Computed values

[DFT-r2SCAN] TlHgRhF6 [P312]: mean electron mass = 2.10 electron masses